{"formula": "C16H20CaO12P2", "sg": "P-1", "xc": "r2SCAN+rVV10", "mean phonon frequency ⟨ω⟩ for Ca atoms [cm-1]": 225, "mean phonon frequency ⟨ω⟩ for H atoms [cm-1]": 1661, "mean phonon frequency ⟨ω⟩ for C atoms [cm-1]": 871, "mean phonon frequency ⟨ω⟩ for P atoms [cm-1]": 603, "mean phonon frequency ⟨ω⟩ for O atoms [cm-1]": 475}
{"formula": "K2Mg2Si2O7", "sg": "P-31m", "xc": "DFT-r2SCAN", "mean on-site interatomic force constant (IFC) for K [N/m]": 76, "mean on-site interatomic force constant (IFC) for Mg [N/m]": 155, "mean on-site interatomic force constant (IFC) for Si [N/m]": 706, "mean on-site interatomic force constant (IFC) for O [N/m]": 284}
{"formula": "BaFeSi4O10", "sg": "P21212", "xc": "r2SCAN+U and HSE06", "frequency ω of the strongest infrared-active mode [cm-1]": 1028, "intensity of the strongest IR band [km/mol]": 1992, "total infrared intensity [km/mol]": 12018, "highest infrared-active longitudinal optical mode frequency [cm-1]": 1262}
{"formula": "BaGaSnH", "sg": "P3m1", "case": "electrons in the conduction band", "xc": "HSE06 + spin-orbit coupling", "(PF/τ)_max (300 K) [×10¹⁰ W/(m K² s)]": 17, "(PF/τ)_max (600 K) [×10¹⁰ W/(m K² s)]": 49, "(PF/τ)_max (900 K) [×10¹⁰ W/(m K² s)]": 88}
{"formula": "GeF2", "sg": "P212121", "xc": "r2SCAN and r2SCAN+rVV10", "na": 1.702, "refractive index nb (E ∥ b)": 1.778, "nc": 1.747}
{"formula": "LaPdAs", "sg": "P63/mmc", "xc": "DFT-r2SCAN", "root-mean-square displacement of La along one axis at 0 K [Å]": 0.037, "root-mean-square displacement of Pd along one axis at 0 K [Å]": 0.042, "root-mean-square displacement of As along one axis at 0 K [Å]": 0.043}
{"formula": "zircon-type ScVO4", "sg": "I41/amd", "xc": "DFT-r2SCAN", "αV/3 at 1000 K [×10⁻⁶ K⁻¹]": 7.4}
{"formula": "Rb2CoF6", "sg": "Fm-3m", "xc": "DFT-HSE06", "high-frequency dielectric constant ε∞": 2.19, "refr. index": 1.48, "birefringence magnitude": 0.000, "R (below Eg)": 0.037, "electronic polarisability [Å³ per formula unit]": 10.1}
{"formula": "CsTiI3", "sg": "C2/c", "xc": "r2SCAN+U+rVV10 and PBEsol+U", "frequency ω of the strongest infrared-active mode [cm-1]": 178, "intensity of the strongest IR band [km/mol]": 84.7, "total infrared intensity [km/mol]": 316, "highest infrared-active longitudinal optical mode frequency [cm-1]": 213}
{"formula": "Co3InSnS2", "sg": "R-3m", "case": "holes", "xc": "HSE06 + spin-orbit coupling", "thermoelectric power (TEP) at room temperature with doping of 1e+18 per cubic centimetre [μV K⁻¹]": 397, "thermoelectric power (TEP) at room temperature with doping of 1e+19 per cubic centimetre [μV K⁻¹]": 237, "thermoelectric power (TEP) at room temperature with doping of 1e+20 per cubic centimetre [μV K⁻¹]": 132, "thermoelectric power (TEP) at room temperature with doping of 1e+21 per cubic centimetre [μV K⁻¹]": 41}
{"formula": "Ru4Al3B2", "sg": "P4/mmm", "xc": "r2SCAN + spin-orbit coupling", "remark": "The undoped crystal's own electrons and holes change the coefficient by 10 μV/K or more up to 10²¹ per cm³ at 300 K, up to 10²¹ at 600 K and up to 10²¹ at 900 K, and the second set's often at heavier doping and lower temperature too. Those values hang on the overlap, and on giving electrons and holes the same relaxation time. r2SCAN can close a real gap. HSE06 gives these bands no gap", "Seebeck coefficient along a at zero doping and T = 300 K [μV K⁻¹]": -3, "Seebeck coefficient along a at zero doping and T = 600 K [μV K⁻¹]": 4, "Seebeck coefficient along a at zero doping and T = 900 K [μV K⁻¹]": 10, "intrinsic c-axis thermopower at room temperature [μV K⁻¹]": 3, "intrinsic c-axis thermopower at 600 K [μV K⁻¹]": 3, "intrinsic c-axis thermopower at 900 K [μV K⁻¹]": 4}
{"formula": "BaMgSi", "sg": "Pnma", "case": "electrons in the conduction band", "xc": "r2SCAN + spin-orbit coupling", "remark": "The undoped crystal's own electrons and holes change the coefficient by 10 μV/K or more up to 10¹⁸ per cm³ at 300 K, up to 10¹⁹ at 600 K and up to 10²⁰ at 900 K, and the second set's often at heavier doping and lower temperature too. Those values, of which some even have their sign reversed, hang on the gap, and on giving electrons and holes the same relaxation time. r2SCAN usually makes a gap too narrow. HSE06 gives these bands a gap of 0.37 eV", "thermoelectric power (TEP) at 600 K with doping of 1e+18 per cubic centimetre [μV K⁻¹]": 30, "thermoelectric power (TEP) at 600 K with doping of 1e+19 per cubic centimetre [μV K⁻¹]": -166, "thermoelectric power (TEP) at 600 K with doping of 1e+20 per cubic centimetre [μV K⁻¹]": -190, "thermoelectric power (TEP) at 600 K with doping of 1e+21 per cubic centimetre [μV K⁻¹]": -75}
{"formula": "double perovskite NiMnIn2O6", "xc": "r2SCAN+U", "gravimetric heat capacity at constant volume (298 K) [J/g·K]": 0.436}
{"formula": "Zn3CoAl8O16", "sg": "P-4m2", "case": "at 300 kelvin", "xc": "r2SCAN+U", "third- to second-order force ratio F3/F2 in percent at classical thermal displacements": 13, "percentage contribution of four-phonon processes to the scattering of heat-carrying phonons": 3, "percentage contribution of tunneling to thermal conductivity": 3}
{"formula": "orthorhombic Fe3B", "sg": "Pnma", "xc": "DFT-PBEsol", "resistivity ρa at room temperature [uOhm cm]": 100, "b-axis resistivity at room temperature [uOhm cm]": 110, "resistivity parallel to c at room temperature [uOhm cm]": 88}
{"formula": "RbEu(SO4)2", "sg": "C2/c", "case": "at 600 kelvin", "xc": "DFT-r2SCAN", "frequency below which phonons contribute 50% of κL in 100 nm grains [cm-1]": 43, "frequency below which phonons contribute 90% of κL in 100 nm grains [cm-1]": 189}